First-principles data

At the DFT (r2SCAN) level, monoclinic ScHf2TiN4 (scandium hafnium titanium nitride) [P2/m] (remark: metallic, and in good metals electrons carry most of the heat) shows a bulk-to-shear modulus ratio of 1.32, a speed of longitudinal sound waves of 7.11 km s⁻¹, a vt of 4.36 km s⁻¹, a Debye velocity of 4.82 km s⁻¹, a T_Debye of 644 K and a κph,min of 1.8 W m⁻¹ K⁻¹.
According to DFT (r2SCAN), trigonal CF2Gd2 [P-3m1] has a bulk-to-shear modulus ratio of 1.76, a speed of longitudinal sound waves of 5.17 km s⁻¹, a vt of 2.94 km s⁻¹, a Debye velocity of 3.26 km s⁻¹, a T_Debye of 390 K and a κph,min of 0.99 W m⁻¹ K⁻¹.
According to DFT (r2SCAN), tetragonal La-Rh-Ir compound La8Rh5Ir [I-4] (remark: metallic, and in good metals electrons carry most of the heat) has a bulk-to-shear modulus ratio of 3.47, a speed of longitudinal sound waves of 3.23 km s⁻¹, a vt of 1.47 km s⁻¹, a Debye velocity of 1.66 km s⁻¹, a T_Debye of 167 K and a κph,min of 0.39 W m⁻¹ K⁻¹.
According to DFT (r2SCAN), tetragonal MoO3 (molybdenum oxide) [P4/nmm] has a bulk-to-shear modulus ratio of 1.46, a speed of longitudinal sound waves of 6.96 km s⁻¹, a vt of 4.16 km s⁻¹, a Debye velocity of 4.61 km s⁻¹, a T_Debye of 566 K and a κph,min of 1.4 W m⁻¹ K⁻¹. As measured, MoO3 (Pnma) has a Debye temperature of 340 K (calorimetric, specific heat).
According to DFT (r2SCAN), hexagonal BCa3O3P [P63/mmc] has a bulk-to-shear modulus ratio of 1.47, a speed of longitudinal sound waves of 7.17 km s⁻¹, a vt of 4.28 km s⁻¹, a Debye velocity of 4.74 km s⁻¹, a T_Debye of 556 K and a κph,min of 1.4 W m⁻¹ K⁻¹.
According to DFT (r2SCAN), orthorhombic Nd-Tl compound Nd3Tl5 [Cmcm] (remark: metallic, and in good metals electrons carry most of the heat) has a bulk-to-shear modulus ratio of 2.35, a speed of longitudinal sound waves of 2.92 km s⁻¹, a vt of 1.52 km s⁻¹, a Debye velocity of 1.70 km s⁻¹, a T_Debye of 166 K and a κph,min of 0.36 W m⁻¹ K⁻¹.
At the r²SCAN+U level, Magnéli phase O7V4 shows a bulk-to-shear modulus ratio of 2.35, a speed of longitudinal sound waves of 8.51 km s⁻¹, a vt of 4.44 km s⁻¹, a Debye velocity of 4.96 km s⁻¹, a T_Debye of 682 K and a κph,min of 2.1 W m⁻¹ K⁻¹. In experiments on it, the Debye temperature is 729 K.
At the DFT (r2SCAN) level, monoclinic Cd3O10Se3 [P21] shows a bulk-to-shear modulus ratio of 3.42, a speed of longitudinal sound waves of 3.68 km s⁻¹, a vt of 1.69 km s⁻¹, a Debye velocity of 1.90 km s⁻¹, a T_Debye of 233 K and a κph,min of 0.66 W m⁻¹ K⁻¹.
At the DFT (r2SCAN) level, Sc2MgIn3 [Cmmm] (remark: metallic, and in good metals electrons carry most of the heat) shows a bulk-to-shear modulus ratio of 1.72, a speed of longitudinal sound waves of 4.52 km s⁻¹, a vt of 2.59 km s⁻¹, a Debye velocity of 2.88 km s⁻¹, a T_Debye of 305 K and a κph,min of 0.68 W m⁻¹ K⁻¹.
At the DFT (r2SCAN) level, tetragonal Mg-Pd-Au compound Mg5PdAu4 [P4/mmm] (remark: metallic, and in good metals electrons carry most of the heat) shows a bulk-to-shear modulus ratio of 3.01, a speed of longitudinal sound waves of 3.73 km s⁻¹, a vt of 1.79 km s⁻¹, a Debye velocity of 2.01 km s⁻¹, a T_Debye of 232 K and a κph,min of 0.61 W m⁻¹ K⁻¹.
According to DFT (r2SCAN), orthorhombic BaCuO2 (barium copper oxide) [Cmcm] has a bulk-to-shear modulus ratio of 2.42, a speed of longitudinal sound waves of 4.83 km s⁻¹, a vt of 2.49 km s⁻¹, a Debye velocity of 2.79 km s⁻¹, a T_Debye of 327 K and a κph,min of 0.84 W m⁻¹ K⁻¹.
According to DFT (r2SCAN), monoclinic Se2Te2Ti3 [C2/m] (remark: metallic, and in good metals electrons carry most of the heat) has a bulk-to-shear modulus ratio of 1.37, a speed of longitudinal sound waves of 4.25 km s⁻¹, a vt of 2.58 km s⁻¹, a Debye velocity of 2.85 km s⁻¹, a T_Debye of 300 K and a κph,min of 0.65 W m⁻¹ K⁻¹.
At the DFT (r2SCAN) level, La2Mn2Si2C [C2/m] (remark: metallic, and in good metals electrons carry most of the heat) shows a bulk-to-shear modulus ratio of 1.44, a speed of longitudinal sound waves of 5.06 km s⁻¹, a vt of 3.04 km s⁻¹, a Debye velocity of 3.36 km s⁻¹, a T_Debye of 375 K and a κph,min of 0.87 W m⁻¹ K⁻¹.
At the DFT (r2SCAN) level, Co2Ge3 [C2/c] (remark: metallic, and in good metals electrons carry most of the heat) shows a bulk-to-shear modulus ratio of 1.97, a speed of longitudinal sound waves of 5.38 km s⁻¹, a vt of 2.96 km s⁻¹, a Debye velocity of 3.30 km s⁻¹, a T_Debye of 401 K and a κph,min of 1.1 W m⁻¹ K⁻¹.
At the DFT (r2SCAN) level, cubic LiBa2OsO6 (lithium barium osmium oxide) [Fm-3m] shows a bulk-to-shear modulus ratio of 2.08, a speed of longitudinal sound waves of 4.69 km s⁻¹, a vt of 2.54 km s⁻¹, a Debye velocity of 2.83 km s⁻¹, a T_Debye of 356 K and a κph,min of 0.97 W m⁻¹ K⁻¹.
According to r²SCAN+rVV10, orthorhombic LuNO4 [Aem2] has a bulk-to-shear modulus ratio of 1.52, a speed of longitudinal sound waves of 3.87 km s⁻¹, a vt of 2.29 km s⁻¹, a Debye velocity of 2.54 km s⁻¹, a T_Debye of 334 K and a κph,min of 0.92 W m⁻¹ K⁻¹.